First-principles data

Formula; System; Theory; Remark; Lattice thermal conductivity at 300 K (with only the defect's force-constant change) [W/(m K)]
β-silicon carbide; point defect Be_Si, charge state -2, free-carrier scattering neglected, defect concentration 1 × 10²⁰ cm⁻³; HSE06 (partly with r²SCAN force constants) + T-matrix and Boltzmann transport; "the same calculation in r2SCAN missed its lab check on dopants that give free carriers; the defect's scattering is probably a little low; the change in the bonds probably reaches beyond the atoms calculated"; 370